{"compound": "α-cristobalite SiO2(101) with 4.9 single silanols per nm²", "system": "reaction O-H* + SiH(NMe2)3 → O-SiH(NMe2)2* + HNMe2 (first ligand exchange), 1.63 nm² cell", "method": "r2SCAN+rVV10", "Bader atomic charge Q(O) of the reacting atom in the transition-state structure [e]": -1.60, "Bader atomic charge Q(H) of the reacting atom in the transition-state structure [e]": 0.45, "Bader atomic charge Q(Si) of the reacting atom in the transition-state structure [e]": 3.08, "Bader atomic charge Q(N) of the reacting atom in the transition-state structure [e]": -1.31}
{"compound": "a-Al2O3 with an OH site density of 7.2 sites/nm²", "system": "reaction Mo(CO)6 → Mo(CO)5* + CO at a full inhibitor layer of ethanethiol (bound by EtSH + OH* → C2H5S* + H2O; 4.5 per nm²), less one molecule per cell,, surface cell area 1.11 nm²", "method": "r2SCAN+rVV10", "remark": "one patch of a glass that a learned potential made; the slab has a lower form", "Bader atomic charge of the O atom taking part in the reaction, at the transition state [e]": -1.43, "Bader atomic charge of the Mo atom taking part in the reaction, at the transition state [e]": 1.46, "Bader atomic charge of the C atom taking part in the reaction, at the transition state [e]": 1.07}